1. InGaZnO4 with an amorphous structure, In atom (neighbours O at 2.05, 2.07, 2.21 and 2.25 Å; H at 1.84 Å; nearest metal In at 3.08 Å; 1.84 Å from the defect) at an O vacancy holding one H (charge +1; as H on metal; the missing O was bonded to 2 In and 1 Zn; nearest metals In at 2.0 Å, In at 2.2 Å, Zn at 2.6 Å, Ga at 3.4 Å and Ga at 3.6 Å): LAK ΔSCF on r²SCAN geometries (remark: not checked against measurements; a learned potential made the glass; includes a lasting rearrangement of the glass; without the cell's charged background, about 0.2 eV higher per unit of positive charge) In 3d core-level binding energy shift relative to the In average in the defect-free film 0.49 eV
2. In2O3 with an amorphous structure, metal with a share of the trapped electrons at an O vacancy (charge 0): HSE06 ΔSCF on r²SCAN geometries (remark: not checked against measurements; a learned potential made the glass; most sites may ionize in a larger cell; some sites aren't minima in HSE06; some sites include a lasting rearrangement of the glass) In 3d XPS binding-energy shift from the element's average in the defect-free film (mean over 21 In-occupied sites) -0.33 eV, In 3d XPS binding-energy shift from the element's average in the defect-free film (lowest of 21 sites occupied by In) -0.98 eV, XPS binding-energy shift of In 3d from the indium average in the defect-free film (highest value among 21 sites where the probed atom is In) 0.18 eV, site-to-site variation (1σ) in the In 3d core-level shift across the 21 sites where the atom in question is In 0.25 eV, mean In 3d core-level binding-energy shift over the 4 sites bonded to 3 O (relative to the In mean in the defect-free film) -0.53 eV, mean In 3d core-level binding-energy shift over the 11 sites bonded to 4 O (relative to the In mean in the defect-free film) -0.30 eV